Simulation summary

Formula & Space group & Functional & Result \\
\hline
Mg$_{2}$PdGa$_{8}$ & P4/mmm, #123 & r2SCAN & 4d orbital population per Pd atom (occupied states) 9.2; occupied Pd 4d band centre relative to E$_{F}$ -4.27 eV; 4s orbital population per Ga atom (occupied states) 1.2; occupied Ga 4s band centre relative to E$_{F}$ -6.02 eV; 4p orbital population per Ga atom (occupied states) 2.1; occupied Ga 4p band centre relative to E$_{F}$ -3.94 eV \\
tetragonal Mn$_{2}$NiGa & - & r2SCAN & 4p orbital population per Ga atom (occupied states) 2.9; occupied Ga 4p band centre relative to E$_{F}$ -3.77 eV \\
Ca3Au4Zn7 & C2/m & r2SCAN & 5d orbital population per Au atom (occupied states) 9.8; occupied Au 5d band centre relative to E$_{F}$ -4.97 eV; 3d orbital population per Zn atom (occupied states) 10; occupied Zn 3d band centre relative to E$_{F}$ -7.53 eV \\
CsCuTcBr$_{6}$ & P312, #149 & r2SCAN+rVV10 & 4p orbital population per Br atom (occupied states) 5.4; centre of gravity of the occupied Br 4p states with respect to the top of the valence band -3.33 eV \\
FeIr$_{5}$ & P$\bar{6}$2m, #189 & r2SCAN & 3d orbital population per Fe atom (occupied states) 6.5; occupied Fe 3d band centre relative to E$_{F}$ -3.52 eV; 5d orbital population per Ir atom (occupied states) 7.9; occupied Ir 5d band centre relative to E$_{F}$ -3.96 eV \\
Cs$_{2}$ZrSb$_{2}$ & Ibam, #72 & r2SCAN+rVV10 & 5p orbital population per Cs atom (occupied states) 6.0; centre of gravity of the occupied Cs 5p states with respect to the top of the valence band -9.59 eV; 4d orbital population per Zr atom (occupied states) 2.8; centre of gravity of the occupied Zr 4d states with respect to the top of the valence band -1.73 eV; 5s orbital population per Sb atom (occupied states) 1.7; centre of gravity of the occupied Sb 5s states with respect to the top of the valence band -8.40 eV \\
CaPt2Sb2 & P21/m & r2SCAN & 5d orbital population per Pt atom (occupied states) 9.2; occupied Pt 5d band centre relative to E$_{F}$ -3.70 eV; 5s orbital population per Sb atom (occupied states) 1.7; occupied Sb 5s band centre relative to E$_{F}$ -9.97 eV; 5p orbital population per Sb atom (occupied states) 3.6; occupied Sb 5p band centre relative to E$_{F}$ -3.97 eV \\
AlWO4 & P21/c & r2SCAN+U & 3p orbital population per Al atom (occupied states) 0.6; centre of gravity of the occupied Al 3p states with respect to the top of the valence band -5.08 eV; 5d orbital population per W atom (occupied states) 3.2; centre of gravity of the occupied W 5d states with respect to the top of the valence band -4.67 eV; 2p orbital population per O atom (occupied states) 5.0; centre of gravity of the occupied O 2p states with respect to the top of the valence band -4.05 eV \\
MgCdTe$_{2}$ & P3m1, #156 & r2SCAN+rVV10 & 4d orbital population per Cd atom (occupied states) 10; centre of gravity of the occupied Cd 4d states with respect to the top of the valence band -8.08 eV; 5s orbital population per Te atom (occupied states) 1.9; centre of gravity of the occupied Te 5s states with respect to the top of the valence band -10.51 eV; 5p orbital population per Te atom (occupied states) 5.2; centre of gravity of the occupied Te 5p states with respect to the top of the valence band -1.78 eV \\
Sc8NSe3S3 & R-3m & r2SCAN & 3d orbital population per Sc atom (occupied states) 1.8; occupied Sc 3d band centre relative to E$_{F}$ -2.70 eV; 2p orbital population per N atom (occupied states) 4.2; occupied N 2p band centre relative to E$_{F}$ -4.48 eV; 4p orbital population per Se atom (occupied states) 4.7; occupied Se 4p band centre relative to E$_{F}$ -4.85 eV \\
C21H13BF2N2S & P-1 & r2SCAN+rVV10 & 2p orbital population per N atom (occupied states) 3.5; centre of gravity of the occupied N 2p states with respect to the top of the valence band -5.90 eV; 3p orbital population per S atom (occupied states) 3.8; centre of gravity of the occupied S 3p states with respect to the top of the valence band -3.91 eV; 2p orbital population per F atom (occupied states) 5.5; centre of gravity of the occupied F 2p states with respect to the top of the valence band -5.12 eV \\
Ta$_{4}$AlC$_{2}$P & P$\bar{6}$m2, #187 & r2SCAN & 5d orbital population per Ta atom (occupied states) 4.0; occupied Ta 5d band centre relative to E$_{F}$ -3.97 eV; 3p orbital population per Al atom (occupied states) 2.2; occupied Al 3p band centre relative to E$_{F}$ -3.42 eV; 2p orbital population per C atom (occupied states) 3.3; occupied C 2p band centre relative to E$_{F}$ -5.38 eV \\
MoRuP & P-62m & r2SCAN & 4d orbital population per Mo atom (occupied states) 5.3; occupied Mo 4d band centre relative to E$_{F}$ -2.69 eV; 4d orbital population per Ru atom (occupied states) 7.2; occupied Ru 4d band centre relative to E$_{F}$ -3.18 eV; 3p orbital population per P atom (occupied states) 3.4; occupied P 3p band centre relative to E$_{F}$ -5.50 eV \\
Zr$_{3}$TlIn$_{2}$ & P4/mmm, #123 & r2SCAN & 5s orbital population per In atom (occupied states) 1.1; occupied In 5s band centre relative to E$_{F}$ -6.17 eV; 5p orbital population per In atom (occupied states) 2.3; occupied In 5p band centre relative to E$_{F}$ -2.78 eV \\
CoPdP & P4/nmm, #129 & r2SCAN & 3d orbital population per Co atom (occupied states) 8.0; occupied Co 3d band centre relative to E$_{F}$ -2.54 eV; 4d orbital population per Pd atom (occupied states) 9.2; occupied Pd 4d band centre relative to E$_{F}$ -3.79 eV; 3p orbital population per P atom (occupied states) 3.6; occupied P 3p band centre relative to E$_{F}$ -5.92 eV \\
RbAgSnTe$_{3}$ & P2$_{1}$/m, #11 & r2SCAN+rVV10 & 4p orbital population per Rb atom (occupied states) 6.0; occupied Rb 4p band centre relative to E$_{F}$ -11.55 eV; 4d orbital population per Ag atom (occupied states) 9.9; occupied Ag 4d band centre relative to E$_{F}$ -4.27 eV; 5s orbital population per Sn atom (occupied states) 1.5; occupied Sn 5s band centre relative to E$_{F}$ -7.64 eV \\